DFT results

At the r²SCAN level, Tl2AlBS4 (C2, #5) shows a net magnetization of 0.00 μB per atom.
At the r²SCAN level, Y2Ru2Al (C2/c, #15) shows a net magnetization of 0.00 μB per atom.